Task: estimate the LAK on r²SCAN geometries result for an O atom (bonded to 1 In and 2 Ga at 1.84 to 2.15 Å) in amorphous In-Ga oxide (In:Ga = 1:5) (defect-free, quenched sample 3) (remark: such values missed their lab check; a learned potential made the glass).
Answer: ¹⁷O C_Q 5.14 MHz

Q: What does LAK on r²SCAN geometries give for an O atom (bonded to 2 In and 1 Ga at 1.88 to 2.20 Å) in non-crystalline In–Ga–Zn oxide with [In]:[Ga]:[Zn] = 3:2:1 (quenched sample no. 5, free of defects) (remark: such values missed their lab check; a learned potential made the glass)?
A: The ¹⁷O C_Q is 4.39 MHz.

Q: What does LAK on r²SCAN geometries give for an O atom (bonded to 2 In and 1 Ga at 1.82 to 2.06 Å) in a-In-Ga-O (cation ratio In:Ga = 2:1) (quenched sample no. 7, free of defects) (remark: such values missed their lab check; a learned potential made the glass)?
A: The ¹⁷O C_Q is 4.50 MHz.

Q: What does HSE06 on r²SCAN geometries give for an O atom (bonded to 4 Ga; 3.28 Å from the defect) at interstitial H (charge -1; as a hydroxyl; nearest metals Ga at 2.4 Å, Ga at 2.4 Å, Ga at 2.5 Å, In at 2.6 Å and Ga at 3.1 Å) in amorphous In-Ga oxide (In:Ga = 1:2) (remark: such values missed their lab check; a learned potential made the glass; metals trap two of the electrons, and in HSE06 such forms are almost never as stable as charge +1; includes a lasting rearrangement of the glass)?
A: The ¹⁷O C_Q is -3.08 MHz.